Simulation summary

Task: estimate the HSE result for Ca$_{20}$Ge$_{9}$O$_{44}$Si$_{3}$ in #1.
Answer: E$_{f}$ -2.7 eV atom⁻¹

Task: estimate the DD-RSH-CAM with spin-orbit coupling result for NaRb$_{2}$SbSe$_{4}$ in #121.
Answer: calculated bandgap 3.3 eV

Task: estimate the r²SCAN result for Hf$_{4}$MgO$_{32}$Sr$_{23}$ (001) in #65.
Answer: γ$_{surf}$ 0.6 J m-2

Q: What does r2SCAN+rVV10 give for Ag2ZrTe3 in C2/m?
A: The density is 6.87 g/cm³, the ΔE vs. competing phases is 7 meV/atom and the E$_{coh}$ per atom is 3.87 eV atom⁻¹.

Q: What does HSE give for OsSi$_{2}$ in #64?
A: The calculated E$_{g}$^dir is 1.59 eV and the calculated energy gap including spin-orbit interaction is 1.45 eV.
Experimentally, it has a band gap of 1.4 eV (approximate, from intrinsic conduction, high-temperature resistivity).

Task: estimate the G0W0 with spin-orbit coupling result for chalcopyrite As$_{2}$BeSi.
Answer: calculated bandgap 1.8 eV

Task: estimate the G0W0 with spin-orbit coupling result for zinc-blende MgSe.
Answer: calculated bandgap 4.5 eV
Experimentally, MgSe (F-43m) has a band gap of 4.0 eV (zincblende).

Task: estimate the G0W0 from r2SCAN (with r2SCAN's spin-orbit coupling added) result for MgCd2Te3 in Cc.
Answer: calculated G0W0+SOC direct band gap 2.27 eV and calculated G₀W₀+SOC gap difference E$_{g}$(direct) − E$_{g}$(fundamental) 0.00 eV

Q: What does r2SCAN+rVV10 give for CrLuMgS$_{4}$ in #74?
A: The density is 4.31 g/cm³, the ΔE vs. competing phases is 50 meV/atom and the E$_{coh}$ per atom is 4.86 eV atom⁻¹.

Task: estimate the the study of doping limits (r2SCAN+rVV10, against HSE06's band edges) result for monoclinic Ag$_{2}$CO$_{3}$.
Answer: E$_{C}$ − E$_{F}$ at the n-type doping limit 0.46 eV, p-type pinning energy relative to the VBM -1.11 eV and minimum of the electron and hole doping limits -1.11 eV

Task: estimate the r2SCAN+rVV10 result for the (51-1) surface of PdGa15Ge4Sb8Te4 in Cm.
Answer: γ$_{surf}$ 0.7 J m-2

Task: estimate the r²SCAN result for the (011) surface of Zr3SnN in Cmcm.
Answer: E$_{vac}$ − E$_{F}$ 3.5 eV

Q: What does r2SCAN+rVV10 give for Cd$_{3}$Hg$_{8}$Te$_{12}$W in #1?
A: The calculated bandgap is 0.0 eV.

Q: What does G0W0 from r2SCAN (with r2SCAN's spin-orbit coupling added) give for AlAsSeZn in #160?
A: The calculated G0W0+SOC direct band gap is 2.66 eV and the calculated G₀W₀+SOC gap difference E$_{g}$(direct) − E$_{g}$(fundamental) is 0.00 eV.

Q: What does r²SCAN give for HoNbO4 in C2/c?
A: The density is 7.35 g/cm³ and the ΔE vs. competing phases is -116 meV/atom.

Task: estimate the r²SCAN result for Cu$_{4}$Mg$_{8}$Y (111) in #139.
Answer: γ$_{surf}$ 1.0 J m-2

Task: estimate the r2SCAN+rVV10 result for CaClGaO$_{2}$ in #12.
Answer: density 3.72 g/cm³, ΔE vs. competing phases -5 meV/atom and E$_{coh}$ per atom 5.04 eV atom⁻¹

Q: What does r²SCAN give for In$_{3}$Ir$_{2}$Sc$_{3}$ in #189?
A: The atomic volume is 20 A^3/atom.

Task: estimate the a hydrogen-like model (on r2SCAN+rVV10's band mass) result for interstitial Na in SbAs3Te6 in P21/m (remark: a hydrogen-like estimate).
Answer: donor ionization energy 0.00 eV and ionisation energy of the defect's deepest level with respect to the closer band edge 0.00 eV

Q: What does r2SCAN+rVV10 give for Ge$_{2}$HfTe$_{4}$ in #166?
A: The atomic volume is 29 A^3/atom.

Q: What does r2SCAN+rVV10 give for In$_{2}$P$_{4}$SnZn (102) in #82?
A: The γ$_{surf}$ is 0.9 J m-2.

Q: What does the study of a defect (r2SCAN, against HSE06's band edges) give for Cu$_{\mathrm{i}}$ in NaCl-type BaO?
A: The formation energy of the defect with the Fermi level at mid-gap, under growth conditions that favour it is 2.47 eV and the interstitial formation energy at mid-gap (elemental reference) is 2.47 eV.

Q: What does r²SCAN give for Mn$_{7}$Ru$_{3}$ in #4?
A: The largest atomic magnetic moment is 3.86 Bohr magnetons, the magnetization is 0.23 T, the magnitude of the spin polarization at the Fermi level is 1 % and the energy of the lowest non-ferromagnetic order relative to the ferromagnetic state is -247 meV per magnetic atom.

Task: estimate the r2SCAN+rVV10 result for LaSiTe3 in P21/c.
Answer: magnetic moment per atom 0.0 Bohr magnetons per atom

Task: estimate the r2SCAN with the RPA's correction result for B2 AuZn in #221.
Answer: average vacancy-set energy with RPA correction 0.57 eV

Q: What does the study of adsorption in HSE06+D4 (starting from r2SCAN's structures) give for the (010) surface of Nb5B6 in Cmmm (remark: on one of two sides that nearly tie)?
A: The ΔE_H* (HSE06+D4) is -1.36 eV.

Task: estimate the GGA-PBEsol result for CrSi2-type Ge$_{2}$Ta.
Answer: density 11.42 g/cm³, ΔE vs. competing phases -73 meV/atom and DOS at E$_{F}$ 0.41 per eV per atom
Experiment gives it a density of 11.392 g/cm³ (CrSi2 type, X-ray density).

Task: estimate the r2SCAN+rVV10 result for Ti5N2 in C2/c.
Answer: density 4.86 g/cm³, ΔE vs. competing phases 31 meV/atom, E$_{coh}$ per atom 6.14 eV atom⁻¹ and DOS at E$_{F}$ 0.52 per eV per atom

Q: What does HSE give for Pr7MoNi8Bi8 in F-43m (remark: 4f moments left out)?
A: The magnetic moment per atom is 0.1 Bohr magnetons per atom.

Task: estimate the r²SCAN result for AsMg$_{3}$Rh$_{4}$ (110) in #229.
Answer: γ$_{surf}$ 1.5 J m-2

Task: estimate the RPBE result for PbSe$_{2}$ in #140 (remark: relaxed again to a volume 8% larger than its try's).
Answer: DFT-RPBE adsorption energy E$_{ads}$ of O 1.94 eV, RPBE-calculated adsorption energy E$_{ads}$ for CO -0.04 eV and relative adsorption energy E$_{ad}$(O) − E$_{ad}$(CO) at the RPBE level 1.98 eV

Q: What does HSE give for Ba$_{8}$Ge$_{7}$O$_{24}$S in #1?
A: The calculated energy gap including spin-orbit interaction is 4.70 eV, the density is 4.86 g/cm³ and the ΔE vs. competing phases is 78 meV/atom.